Computed values

## monoclinic TlFe2Br6 [C2, No. 5]
r²SCAN+U+rVV10 results
mean Bader basin volume V_Bader of Tl: 33.3 Å³
mean Bader basin volume V_Bader of Fe: 13.7 Å³
mean Bader basin volume V_Bader of Br: 40.0 Å³

## Sr2CuAs2 [C2/m]
r²SCAN+rVV10 results
mean Bader basin volume V_Bader of Sr: 19.7 Å³
mean Bader basin volume V_Bader of Cu: 18.4 Å³
mean Bader basin volume V_Bader of As: 32.7 Å³

## TaV3Mn4 [Pmmm]
DFT (r2SCAN) results
mean Bader basin volume V_Bader of Ta: 15.7 Å³
mean Bader basin volume V_Bader of V: 11.5 Å³
mean Bader basin volume V_Bader of Mn: 14.6 Å³

## Ba3Pd2Ga9 [Immm]
DFT (r2SCAN) results
mean Bader basin volume V_Bader of Ba: 27.4 Å³
mean Bader basin volume V_Bader of Pd: 22.5 Å³
mean Bader basin volume V_Bader of Ga: 21.5 Å³

## Ni8GeAs2 [C2/m]
DFT (r2SCAN) results
mean Bader basin volume V_Bader of Ni: 10.8 Å³
mean Bader basin volume V_Bader of Ge: 13.0 Å³
mean Bader basin volume V_Bader of As: 14.0 Å³

## orthorhombic Mg3Zn4Ga4 [Immm, No. 71]
DFT (r2SCAN) results
mean Bader basin volume V_Bader of Mg: 6.7 Å³
mean Bader basin volume V_Bader of Zn: 18.9 Å³
mean Bader basin volume V_Bader of Ga: 23.7 Å³

## hexagonal Y3CuAl5 [P-62m, No. 189]
DFT (r2SCAN) results
mean Bader basin volume V_Bader of Y: 16.6 Å³
mean Bader basin volume V_Bader of Cu: 22.8 Å³
mean Bader basin volume V_Bader of Al: 22.0 Å³

## monoclinic Li3CrV2Se6 [C2/m, No. 12]
DFT (r2SCAN) results
mean Bader basin volume V_Bader of Li: 3.8 Å³
mean Bader basin volume V_Bader of Cr: 10.6 Å³
mean Bader basin volume V_Bader of V: 10.8 Å³
mean Bader basin volume V_Bader of Se: 29.9 Å³